First-principles data

Crystal	Case	Functional	Remark	Result
polar Pca2₁ phase of HfO$_{2}$ with 3.12 cat.% Cd and compensating vacancies on 1.56% of O sites	stress-free, one quasi-random Hf31CdO63 cell, single domain, axis 1 the long one and 3 along the polarization as counted from fluorite	r²SCAN	not checked against measurements	elastic stiffness coefficient c44 (Voigt notation) 90 GPa; elastic stiffness coefficient c55 (Voigt notation) 85 GPa; elastic stiffness coefficient c66 (Voigt notation) 124 GPa
amorphous Si$_{3}$N$_{4}$ film surface with NH$_{2}$ and NH site densities of 4.3 and 4.3 nm⁻², respectively	reaction Mo(CO)6 → MoC6O6(NH2)* (in which the surface's Si-N bond parts, with what it took from the surface in brackets) at a full inhibitor layer of butylamine (bound by BuNH2 → C4H11N*; 1.7 per nm²), 1.16 nm² cell	optB88-vdW//r²SCAN+rVV10	not checked against measurements; its edge-sharing tetrahedra may be unusually reactive; one patch of a glass that a learned potential made; the slab has a lower form	saddle-point energy relative to the isolated reactants 0.42 eV; surface reaction barrier starting from the adsorbed state 1.20 eV; inhibitor-induced shift in transition-state energy (inhibited minus uninhibited surface, each at its best site) -0.48 eV; final-state energy with products adsorbed, relative to reactants at infinite separation -0.75 eV
two-atom system of uncharged Mn and Co in free space	lowest electronic state found, relative to the separate atoms	scalar-relativistic LDA	not checked against measurements	interatomic potential energy U(r) at r = 0.6 Å 558.7 eV; interatomic potential energy U(r) at r = 0.7 Å 301.0 eV; interatomic potential energy U(r) at r = 0.8 Å 170.7 eV; interatomic potential energy U(r) at r = 0.9 Å 97.81 eV; interatomic potential energy U(r) at r = 1 Å 54.78 eV; interatomic potential energy U(r) at r = 1.1 Å 29.54 eV
Ga vacancy near the interface of Al2O3 on GaN(0001)	3.4 Å into the GaN from interface 1, the Ga face, (0001), of GaN against Al2O3, at a site bonded to 4 N, Fermi level at the VBM of GaN, against α-Ga	HISS	one site in one model; a hybrid's energy for a metal is a doubtful reference; not checked against measurements	formation energy (q = 0) 7.86 eV; formation energy (q = -1) 9.89 eV; formation energy (q = -2) 12.17 eV
reactant complex of the gas-phase reaction Ru(C2H5)Cp(CO) + SiH3OH → RuH(OSiH3)(C2H5)Cp(CO)	singlet; second reactant: a molecular model of a lone silanol, in its smallest model; surface modeled: silica	ωB97X-D3(BJ)	-	H-O bond length (bond that breaks during the reaction) 0.97 Å; MBO(H–O) for the bond broken during the reaction 0.88; Ru-H internuclear distance for the bond formed in going from reactants to products 2.54 Å; Ru-H Mayer bond order (bond formed by the reaction) 0.03; Ru-O internuclear distance for the bond formed in going from reactants to products 3.50 Å; Ru-O Mayer bond order (bond formed by the reaction) 0.00
acetic acid adsorbed on fluorinated rutile SnO2(110), with 4.7 terminal F and 4.7 bridging F per nm²	coverage 0.78 per nm², intact	r²SCAN+rVV10	-	E$_{def}$,surf 0.94 eV; adsorbate deformation energy 0.17 eV; ΔE$_{int}$ of the deformed adsorbate and slab -2.08 eV; non-local van der Waals contribution to the adsorption energy -0.30 eV
gaseous PtH(CH3)3	-	ωB97X-D3(BJ)	a species has a lower, rearranged form	magnitude of the dipole moment 0.55 D
hydrogen-terminated Si$_{0.5}$Ge$_{0.5}$(100) (2×1 reconstruction, one hydrogen atom at each end of every dimer)	band of the Ge-H stretch of GeH bonded to two Ge and Si (one mode per cell) at the reacting site before the step Si-H* + Hf(NMe2)4 → Si-Hf(NMe2)3* + HNMe2, 1.2 nm² cell	rev-vdW-DF2	one random arrangement of the alloy	d$_{avg}$ of the bonds involved in the stretching mode 1.556 Å
CH$_{2}$CHCH$_{2}$O adsorbed on the Rh(111) surface precovered with 5.7 × 10^14 CO/cm²	1.57 nm² cell	r²SCAN+rVV10//rev-vdW-DF2	the same calculation in rev-vdW-DF2 missed its lab check on clean surfaces; the slab's lower magnetic state isn't used	ΔE$_{f}$ (vs. CH$_{4}$(g), H$_{2}$O(g), H$_{2}$(g)) 2.48 eV
monoclinic (P21/c) ZrO2 with In on 12.5% of the cation sites and Ta on 12.5% of the cation sites	stress-free, one quasi-random Zr24In4Ta4O64 cell	r²SCAN+rVV10	not checked against measurements	orientationally averaged ε$_{∞}$ 4.92
gaseous SnMe3I	name: iodotrimethyltin	PBE0-D3(BJ)//ωB97X-D3(BJ)	not checked against measurements	ionisation energy (vertical) 8.77 eV; adiabatic IP 8.55 eV; adiabatic electron affinity EA_ad 0.54 eV
dissociation of gas-phase WClBr⁺ into WBr⁺ and Cl	-	ωB97M-V//ωB97X-D3(BJ)	not checked against measurements	fragmentation energy at 0 K 4.37 eV